- the gas-phase ion-pair formation e⁻ + nBuNH2 → CH3CH2CH2CHNH2⁺ + H⁻ + e⁻, parent molecule: butylamine: r2SCAN-D4//ωB97X-D3(BJ) (remark: not checked against measurements) thermochemical threshold energy at 0 K 8.57 eV
- Zr(OH)⁻ + OH channel of dissociative attachment to Zr(OH)2 in the gas phase: ωB97M-V//ωB97X-D3(BJ) (remark: not checked against measurements; a ground state's spin is unsure) thermochemical threshold energy at 0 K 4.88 eV